[r2SCAN+rVV10] bond-switch-generated a-SiO2 of normal density, reaction Si-O + HBr → Si-Br + H-O of one molecule with one Si-O bond, once the molecule has reacted with one 1.64 Å bond between the attacked Si (bonded to 4 O) and the leaving O (bonded to 2 Si, bond angle 113°), selected for its low transition state (remark: the glass is a bond-switching model): Bader charge on Si at the site of attack = 3.14 e, Bader charge of the leaving oxygen = -1.48 e, partial charge (Bader) on the molecule's Br = -0.66 e, partial charge (Bader) on the transferred H = 0.63 e
[r2SCAN+rVV10] non-crystalline SiO2 with 1 mol of OH per 6 mol of Si (simulation cell Si36O75H6), reaction Si-O + H2S → Si-SH + H-O of one molecule with one Si-O bond, before gas exposure, at one 1.63 Å bond chosen for a low TS, where the attacked Si is 4-fold coordinated by O and the leaving O is 2-fold coordinated by Si with a bond angle of 136° (remark: the glass is a bond-switching model): Bader charge on Si at the site of attack = 3.26 e, Bader charge of the leaving oxygen = -1.62 e